First-principles data

r2SCAN+rVV10 gives molybdenum monoarsenide(10-11) [P-6m2] a surface energy σ of 1.9 J m-2.
DFT (r2SCAN) gives the (100) surface of Bi16GeO19(SO3)7 [P1] a surface energy σ of 0.5 J m-2.
DFT (r2SCAN) predicts that Ru3Sc3Pa(10-10) [R3m] has a surface energy σ of 1.6 J m-2.
DFT (r2SCAN) gives Ga2Co5Mn(114) [I4/mmm] a surface energy σ of 2.0 J m-2.
r2SCAN+rVV10 predicts that Sr3Li4Si2N6(11-1) [C2/m] has a surface energy σ of 1.1 J m-2.
DFT (r2SCAN) predicts that the (331) surface of Ti2WGa [Fm-3m] has a surface energy σ of 2.4 J m-2.
DFT (r2SCAN) predicts that AgAsO3(001) [P-1] has a surface energy σ of 0.3 J m-2.
r2SCAN+rVV10 predicts that chalcopyrite CdSiSb2(102) has a surface energy σ of 0.6 J m-2.
DFT (r2SCAN) gives Zn2CdMgO4(114) [I-42m] a surface energy σ of 1.4 J m-2.
DFT (r2SCAN) predicts that the (010) surface of TlGa7Al24N32 [Cm] has a surface energy σ of 2.3 J m-2.
r2SCAN+rVV10 gives the (011) surface of SrCuScTe3 [Cmcm] a surface energy σ of 0.5 J m-2.
DFT (r2SCAN) gives C14 Os2Ho(10-10) a surface energy σ of 2.3 J m-2.
DFT (r2SCAN) predicts that Pd8Er3Sb4(100) [Fm-3m] has a surface energy σ of 1.1 J m-2.
r2SCAN+rVV10 predicts that Sc5Ge4(010) [Pnma] has a surface energy σ of 1.4 J m-2.
DFT (r2SCAN) predicts that InY4N3(21-30) [P63/mmc] has a surface energy σ of 1.5 J m-2.
DFT (r2SCAN) predicts that Cd8Mg15CaTe8Se16(11-1) [P1] has a surface energy σ of 0.4 J m-2.